Ga6Ru5Mg in #71, (001) surface plane by r2SCAN => surface energy σ 1.69 J m-2
monoclinic ScSr2SbO6, (001) surface plane by r2SCAN => surface energy σ 1.32 J m-2
full-Heusler AlFeCo2, (111) surface plane by RPBE => surface energy σ 2.45 J m-2
PtLa4O8 in #12, (31-1) surface plane by r²SCAN+U+rVV10 (remark: perhaps lowered by a distortion) => surface energy σ 1.11 J m-2
MgY3N2 in #194, (0001) surface plane by r2SCAN => surface energy σ 0.91 J m-2
AlW3 in #223, (221) surface plane by r2SCAN => surface energy σ 3.39 J m-2
GaLa6Si2 in #71, (101) surface plane by r²SCAN+rVV10 => surface energy σ 1.01 J m-2
double perovskite TaScBa2O6 in #225, (110) surface plane by r2SCAN => surface energy σ 1.48 J m-2
ZnCs3Br5 in #140, (111) surface plane by r²SCAN+rVV10 => surface energy σ 0.25 J m-2
Ir7Ru5 in #8, (311) surface plane by r2SCAN => surface energy σ 2.64 J m-2
Er6CoTe2 in Amm2, (031) surface, no spin by PBEsol => surface energy σ 0.96 J m-2
sulvanite-type TaCu3Te4, (100) surface plane by r2SCAN (remark: may be polar) => surface energy σ 0.53 J m-2
Fe2Rh5Si in Pbam, (031) surface by r2SCAN => surface energy σ 2.33 J m-2
Ta3AsTe3 in #176, (21-30) surface plane by r²SCAN+rVV10 => surface energy σ 1.09 J m-2
SrAu2P4 in Fddd, (117) surface by r2SCAN => surface energy σ 0.57 J m-2
CdCuAgGeSe4 in #82, (103) surface plane by r²SCAN+rVV10 => surface energy σ 0.51 J m-2
OsNbTi in #63, (150) surface plane by r2SCAN => surface energy σ 2.87 J m-2
MgCa2BaSi2O8 in #147, (11-20) surface plane by r2SCAN => surface energy σ 1.13 J m-2
InHf in #123, (101) surface plane by r2SCAN => surface energy σ 1.33 J m-2
ScV6Ge6 in P6/mmm, (0001) surface by r2SCAN => surface energy σ 1.77 J m-2
Zr2N in #136, (110) surface plane by r2SCAN => surface energy σ 2.17 J m-2
MoLaN3 in #15, (22-1) surface plane by r2SCAN => surface energy σ 1.09 J m-2
IrZrSi in #62, (201) surface plane by r2SCAN => surface energy σ 2.37 J m-2
MgY2Ge2 in #127, (110) surface plane by r2SCAN => surface energy σ 1.40 J m-2